First-principles data

La₈AgZn₂ (C2/m) by r2SCAN => N(E_F) 0.87 per eV per atom
ZrRhAuZn (I4̄m2) by r2SCAN => intensity reflection coefficient at 450 nm 49 %, intensity reflection coefficient at 550 nm 56 %, intensity reflection coefficient at 633 nm 56 %, intensity reflection coefficient at 650 nm 55 %
Ti₃Mo₂ (I4/mmm) by r2SCAN => calculated VBM–CBM gap 0.00 eV
K₂SnSbH (P2₁/m) by r2SCAN+rVV10 => Bader partial charge averaged over K sites 0.77 e, Bader partial charge averaged over Sn sites 0.05 e, Bader partial charge averaged over Sb sites -1.07 e, Bader partial charge averaged over H sites -0.52 e
RbTlCoO₃ (P1̄) by r2SCAN+U => CBM effective mass 0.51 m_0
La₄Fe (Fdd2) by r2SCAN => enthalpy of formation 0.15 eV atom⁻¹
InSn₂ (C2/m) by r2SCAN => In 5s PDOS at E_F (states/eV/In atom) 0.13, In 5p PDOS at E_F (states/eV/In atom) 0.29, Sn 5s PDOS at E_F (states/eV/Sn atom) 0.082, Sn 5p PDOS at E_F (states/eV/Sn atom) 0.43
ZrTi₅Ru₄ (P4/mmm), 99Ru Mössbauer spectrum by r2SCAN => average Mössbauer isomer shift (IS) referenced to ruthenium metal 0.03 mm/s
IrZn₂Ga (P6₃/mmc) by r2SCAN => intensity reflection coefficient at 450 nm 45 %, intensity reflection coefficient at 550 nm 44 %, intensity reflection coefficient at 633 nm 41 %, intensity reflection coefficient at 650 nm 40 %
MgPd₄Al₃ (P4/mmm) by r2SCAN => enthalpy of formation -0.87 eV atom⁻¹
ScMgPd₂ (P4/mmm) by r2SCAN => mean Bader atomic volume of scandium 10.5 Å^3, mean Bader atomic volume of magnesium 5.8 Å^3, mean Bader atomic volume of palladium 25.6 Å^3
RbMnSbCl₆ (P312) by r2SCAN+U+rVV10 => 4p-projected electron count per Rb site in the occupied bands 6.0, centroid of the occupied Rb 4p PDOS (E_VBM = 0) -9.28 eV, 3d-projected electron count per Mn site in the occupied bands 5.2, centroid of the occupied Mn 3d PDOS (E_VBM = 0) -2.77 eV, 5s-projected electron count per Sb site in the occupied bands 2.0, centroid of the occupied Sb 5s PDOS (E_VBM = 0) -6.91 eV
GdHTe (P-6m2) by r2SCAN => ab-plane hole mass 0.24 m_0, c-axis hole effective mass 1.8 m_0
La₂Ni₃Si (Fmmm) by r2SCAN => elastic modulus c11 144 GPa, elastic modulus c12 61.9 GPa, elastic modulus c13 92.3 GPa, elastic modulus c22 126 GPa, elastic modulus c23 63.9 GPa, elastic modulus c33 139 GPa
MnPdTe₃ (Pm) by r2SCAN+rVV10 => plasma frequency 3.26 eV, rms band velocity at the Fermi level 5.02 ×10⁵ m/s, ρ·λ 25.5 ×10⁻¹⁶ Ω m², minimum plasma frequency 2.85 eV, highest plasma frequency ω_p in any direction 3.73 eV, resistivity scaling figure of merit ρλ for the best axis 20.7 ×10⁻¹⁶ Ω m²
Ba₆Mn₅O₁₅ (R32) by r2SCAN+U => splitting between the top valence band and the next same-spin band 0.00 eV